First-principles data

We ran r2SCAN on monoclinic C₃Cu₃Mn₂Sc₄ (C2/c) and found that its distance between the nearest manganese and carbon atoms is 1.98 angstrom, its distance between the nearest scandium and carbon atoms is 2.26 angstrom and its shortest Cu–Cu bond length is 2.40 angstrom.
When rhombohedral BiIn₂Te (R-3m) is calculated with r²SCAN+rVV10, the distance between the nearest indium and bismuth atoms is 3.08 angstrom and the distance between the nearest indium and tellurium atoms is 3.12 angstrom.